formula	symmetry	case	functional	remark	result
monoclinic ZrO2	P21/c	interstitial C, net spin 1 μB at charge +3 and 0 μB at charge +2, in a metastable form at charge +3	r²SCAN	one charge is never the lowest (negative U)	configuration-coordinate difference ΔQ between the q = +3 and q = +2 equilibrium geometries 2.14 amu^½ Å; maximum ionic displacement between the +3 and +2 charge states 0.17 angstrom
Pt$_{2}$Si	I4/mmm, no. 139	isolated [100] wire in vacuum, 0.63 nm in diameter,, 8 atoms per unit cell, composition Pt$_{5}$Si$_{3}$, T = 300 K, transport along the wire axis, projected onto atomic spheres	r²SCAN	partly reconstructed from the ideal cut; gapped, so only thermal carriers conduct and the value is very unsure	G$_{undercoordinated}$/G$_{total}$ (ballistic) 87.0 %
MgZn7Se8	F-43m	Rh on Zn's site, an ordered alloy, on the 4b site with 4 Se neighbours at a mean 2.47 Å	r2SCAN with HSE06 band edges	less sure for a partly filled d or f shell; a charge may not be stable; the host's gap may be too narrow	charge-state transition level (2+/+) referenced to the VBM 0.15 eV; charge-state transition level (2+/+) under the CBM 2.35 eV
gas-phase dissociative electron attachment e⁻ + LaH(tBu)2 → La(tBu)2 + H⁻	-	-	ωB97M-V//ωB97X-D3(BJ)	not checked against measurements	0 K thermochemical limit for the reaction 2.27 eV
fluorite CaF$_{2}$	-	substitutional Br on the F site (Br$_\text{F}$)	G0W0 from r2SCAN + r2SCAN relaxation energies	an unsure finite-size correction; a charge may not be stable; the host's gap may be too narrow; not converged with the cell's size; not checked against measurements	charge-state transition level (2+/+) referenced to the VBM 3.29 eV
bare GaAs(110) surface	-	reaction Te(C2H5)2(g) → TeC2H5* + C2H5* (dissociative adsorption; TeC2H5 goes to the Ga atom and C2H5 to the As atom) at two bonded surface atoms (bare Ga and bare As), 1.35 nm² slab cell	transition-state theory on RPBE//r2SCAN+rVV10	r2SCAN+rVV10 missed its lab check on barriers	lg(k/s⁻¹), adsorbed state → TS, at 400 °C 1.0; lg(k/s⁻¹), adsorbed state → TS, at 550 °C 3.3; lg(k/s⁻¹), adsorbed state → TS, at 700 °C 4.9
cubic CTa	-	substitutional Cu on the Ta site complexed with a Ta vacancy (Cu$_\text{Ta}$–V$_\text{Ta}$), ground-state configuration along the migration path	RPBE	a rival form or path lies close; not checked against measurements	lowest principal value of the force dipole tensor (positive when it dilates the crystal) -7.9 eV; second-largest principal component of the elastic dipole tensor (positive if the defect expands the lattice) -4.6 eV; highest principal component of the elastic dipole tensor, P$_{max}$ (positive for expansion of the host) -4.3 eV
α-cristobalite SiO$_{2}$(101) with 4.9 NH$_{2}$ per nm²	-	etch step (*O)3SiF + HF(g) + H2O(g) → (*O)2SiF2 + *OH + H2O(g) (HF breaking the Si-O back bond, with H2O as the proton's relay), periodic slab with a lateral area of 1.63 nm²	transition-state theory on HSE06-D3(BJ)//r2SCAN+rVV10 with a CCSD(T) cluster correction	r2SCAN+rVV10 missed its lab check on barriers; a proton is already shared or passed in the adsorbed state; other bonds change too; the surface is metastable, as it has a lower form	log₁₀[k(25 °C)/s⁻¹] for reaction from the adsorbed complex -11.2; log₁₀[k(250 °C)/s⁻¹] for reaction from the adsorbed complex -1.1; log₁₀[k(600 °C)/s⁻¹] for reaction from the adsorbed complex 4.3
hydrolysis of the Si-Si bond in SiH(SiH$_{3}$)$_{2}$-SiH$_{3}$ (a cluster model of silicon) in aqueous solution	-	no additional explicit H2O molecules, 1 mol/L etchant, direct route without an adduct	DLPNO-CCSD(T)/CBS//B3LYP-D4 plus ωB97M-V/SMD solvation	this method missed its lab check	G(reactant complex) − G(separated reactants) at 25 °C 9.5 kJ mol⁻¹; Gibbs energy of the transition state relative to the separated reactants (Si-O forming, Si-Si breaking and H transfer, 25 °C) 194.2 kJ mol⁻¹; product-complex free energy at 25 °C, referenced to the free reactants -26.1 kJ mol⁻¹
Be-Ti co-doped wurtzite AlN with 4.17% Be and 4.17% Ti on the cation sites	-	zero stress, one Al$_{44}$Be$_{2}$Ti$_{2}$N$_{48}$ special quasirandom structure (SQS)	r2SCAN+rVV10	-	effective coordination number of Al 4.0; d$_{mean}$(Al), bond length 1.888 angstrom; effective coordination number of Be 3.9; d$_{mean}$(Be), bond length 1.826 angstrom; effective coordination number of Ti 4.0; d$_{mean}$(Ti), bond length 1.916 angstrom
monoclinic HfO$_{2}$	P2$_{1}$/c, no. 14	substitutional Nb on the Hf site complexed with substitutional Si on the Hf site (Nb$_\text{Hf}$–Si$_\text{Hf}$), ground-state configuration in each charge state	DD-r2SCAN	not checked against measurements	P$_{min}$ (q = +1, E$_{F}$ at VBM), lowest principal value of the elastic dipole tensor P$_{ij}$ (P > 0 for expansion) -22.3 eV; middle eigenvalue of the elastic dipole tensor, charge state +1, E$_{F}$ at the valence band maximum (positive for lattice expansion) -4.0 eV; P$_{max}$(q = +1, E$_{F}$ = E$_{VBM}$), largest eigenvalue of the elastic dipole tensor (positive = expansion) -0.3 eV
a-In–Ga–Zn–O with cation ratio In:Ga:Zn = 3:1:2	-	O atom (bonded to 3 In and 1 Zn; 3.94 Å from the defect) at interstitial H (charge -1; as a hydroxyl; nearest metals In at 2.5 Å, In at 2.6 Å, Zn at 2.6 Å, Zn at 2.7 Å and Zn at 2.7 Å)	LAK on r2SCAN geometries	such values missed their lab check; a learned potential made the glass; metals trap two of the electrons, and in HSE06 such forms are almost never as stable as charge +1; includes a lasting rearrangement of the glass	electric quadrupole coupling constant C_Q of the O-17 nucleus -1.90 MHz
rutile-phase TiO$_{2}$ containing 1 Bi in place of Ti and 1 F in place of O per 16 formula units	-	most stable configuration found, relaxed to zero stress, Fmm2, undistorted rutile cell axes a ≤ b	PBEsol on r2SCAN+rVV10 geometries	not checked against measurements; the rutile cell can't hold a distortion that may lower it	avg. Ti Born effective charge (BEC, aa component) 5.88 e; mean titanium dynamical effective charge along the b axis 5.88 e; ⟨Z*$_{cc}$⟩ of Ti 7.23 e; avg. Bi Born effective charge (BEC, aa component) 4.61 e; mean bismuth dynamical effective charge along the b axis 4.61 e; ⟨Z*$_{cc}$⟩ of Bi 6.27 e
gaseous ReOF	-	name: fluorooxorhenium	binary-encounter-Bethe (BEB) theory on G0W0 levels//ωB97X-D3(BJ)	not checked against measurements	Maxwellian electron-impact ionization rate coefficient at T$_{e}$ = 2 eV 2.9e-16 m³/s; Maxwellian electron-impact ionization rate coefficient at T$_{e}$ = 3 eV 2e-15 m³/s; Maxwellian electron-impact ionization rate coefficient at T$_{e}$ = 5 eV 1.2e-14 m³/s; Maxwellian electron-impact ionization rate coefficient at T$_{e}$ = 10 eV 5.6e-14 m³/s
gaseous AlFI	-	name: fluoroiodoaluminium	G0W0@ωB97X-D3(BJ)//ωB97X-D3(BJ)	not checked against measurements	binding energy of occupied level 1, counted from the highest, with levels of like energy grouped 8.9 eV; binding energy of occupied level 2, counted from the highest, with levels of like energy grouped 10.4 eV; binding energy of occupied level 3, counted from the highest, with levels of like energy grouped 12.2 eV; binding energy of occupied level 4, counted from the highest, with levels of like energy grouped 12.9 eV; binding energy of occupied level 5, counted from the highest, with levels of like energy grouped 15.2 eV; binding energy of occupied level 6, counted from the highest, with levels of like energy grouped 16.7 eV
Zn-Ti co-doped wurtzite GaN with 8.33% Zn and 8.33% Ti on the cation sites	-	(0001) film biaxially strained by -2%, one Ga$_{40}$Zn$_{4}$Ti$_{4}$N$_{48}$ SQS, P reversal in 48 f.u., lowest path found, path unconstrained	r2SCAN+rVV10	-	saddle-point volume per cation site 22.72 Å^3; axial ratio c/a at the transition state 1.708; calculated E$_{gap}$ (at the transition state) 1.9 eV
Se_N substitutional at a three-Ga-backed N dangling-bond site near a Si$_{3}$N$_{4}$/polar-face GaN interface	-	1.0 Å inside GaN from interface 2, Si$_{3}$N$_{4}$/GaN on the (000$\bar{1}$) N face	TASK	one site in one model; the same calculation in HSE06 missed its lab check	energy of the +2/+1 transition level relative to the valence-band edge of GaN 0.26 eV; energy of the +1/0 transition level relative to the valence-band edge of GaN 0.56 eV
gas-phase dissociative ionization e⁻ + CoCp(CO)(py) → CoCp(CO)⁺ + pyridine + 2 e⁻	-	py: pyridine	B2GP-PLYP-D3(BJ)//ωB97X-D3(BJ)	not checked against measurements; a ground state's spin is unsure; spin-contaminated	0 K thermochemical limit for the reaction 7.70 eV
the reaction Mo(CH2CHCH2)Cp(CO)2* → MoCp(CO)2* + CH2CHCH2* on Mo(110) precovered with 11.4 O per nm²	-	1.75 nm² cell	r2SCAN+rVV10//rev-vdW-DF2	the same calculation in rev-vdW-DF2 missed its lab check on clean surfaces' barriers; the layer has a lower arrangement that the search missed; the layer rearranges into a higher form than its reference, and a lower one may exist; the clean surface's value is doubtful	transition-state destabilization relative to the clean surface, both energies referenced to the gas (positive = less stable) 3.79 eV
MnCl$_{2}$ bulk phase	R-3m	etch reaction MnCl2(s) + 2 Hacnac(g) → Mn(acnac)2(g) + 2 HCl(g) (acnac = 4-iminopent-2-en-2-olate)	r2SCAN+rVV10	a structure isn't fully relaxed; another spin state is close in energy	overall ΔE per removed atom 2.50 eV
Cu_2 on bare Ge(100)-p(2×2) with tilted (buckled) dimers	-	most stable structure located, not reacted with the substrate	r2SCAN+rVV10	this method missed its lab check; an atom lies within the surface; the lowest form lies wholly beneath the top layer	binding energy per atom relative to isolated adatoms (positive = bound) -0.01 eV; reaction energy for cluster(N) → cluster(N−1) + isolated adatom, all adsorbed -0.03 eV
amorphous Ga-Zn mixed oxide with a molar Ga-to-Zn ratio of 1:1	-	O atom (bonded to 2 Ga and 1 Zn; 3.51 Å from the defect) at interstitial H (charge -1; as a hydroxyl; nearest metals Zn at 2.3 Å, Zn at 2.4 Å, Ga at 2.6 Å, Zn at 2.9 Å and Ga at 2.9 Å)	HSE06 on r2SCAN geometries	such values missed their lab check; a learned potential made the glass; metals trap two of the electrons; includes a lasting rearrangement of the glass	electric quadrupole coupling constant C_Q of the O-17 nucleus 5.33 MHz
an extra Ni atom in amorphous SiOₓ with x = 1.5	-	mean over cells' lowest sites	r2SCAN+rVV10 on r2SCAN geometries	not checked against measurements; the glass is a bond-switching model; inside a band	charge-state transition level (2+/+) referenced to the VBM -0.51 eV
a-In–Ga–Zn–O with cation ratio In:Ga:Zn = 5:1:3	-	In atom (bonded to 5 O; 2.78 Å from the defect) at an O vacancy (charge +2; the missing O was bonded to 3 In and 1 Zn; nearest metals Zn at 2.1 Å, In at 2.5 Å, In at 2.6 Å, In at 2.8 Å and Zn at 3.1 Å)	HSE06 on r2SCAN geometries	such values missed their lab check, which had only other elements; a learned potential made the glass; includes a lasting rearrangement of the glass	QCC C_Q for In-115 -145 MHz